First-principles data

Task: estimate the PBE+U result for cobalt orthovanadate (No. 166).
Answer: largest atomic moment 2.56 μB, magnetisation 0.71 T and lead of parallel spins over the best other order 1 meV per magnetic atom

Q: What does r2SCAN+rVV10 give for Pb₂Tl₂Ca (No. 65)?
A: The net magnetic moment is 0.00 μB/atom.